Computed values

Crystal & Symmetry & System & Theory & Result & experimental value \\
\hline
Al$_{2}$Co & P4/mmm & Sn substituting for Al (Sn$_\text{Al}$), 1 in 16 & HSEsol & DOS near E$_{F}$ (about ±0.4 eV) 0.328 states/eV per atom & - \\
ZnMg$_{3}$Ge$_{2}$Si$_{2}$O$_{12}$ & P1 & - & DFT-r2SCAN & crystallographic density D$_{x}$ 4.182 g/cc; nearest-neighbor distance averaged over all atoms 1.747 Å; cell parameter a 5.077 Å; lattice parameter b 6.517 Å; cell parameter along the c axis 6.538 Å; mean bond length at the Mg site for 6-fold coordination 2.110 Å & - \\
RhLaP (110) & I4$_{1}$md & 5.8 Å film & optB88-vdW & calculated energy gap 0.00 eV & bulk RhLaP (I41md): band gap = 0 eV (a metal, no gap) \\
MgSc$_{2}$CSn & P2/m & Cd substituting for Mg (Cd$_\text{Mg}$), 1 in 6 & r2SCAN-L & DOS near E$_{F}$ (about ±0.4 eV) 0.202 states/eV per atom & - \\